DFT results

r2SCAN ΔSCF on r2SCAN+rVV10 geometries predicts that a surface Co atom (bonded to 9 Co, and to O of the adsorbate; 0.1 Å above the adsorbate-free surface's top heavy atom; one of 2 alike) beside intact adsorbed acetylacetone (enol) on clean Co(0001) (θ = 1.19 nm⁻²) (remark: its lab check passed, but had no case like this; about the mean of a spin-split line) has a core-level Co 2p3/2 binding-energy shift (relative to the substrate's own line) of -0.12 eV, an initial-state part of the Co 2p3/2 shift (relative to the substrate's own line) of -0.15 eV and a final-state (screening) part of the Co 2p3/2 shift (relative to the substrate's own line) of 0.03 eV.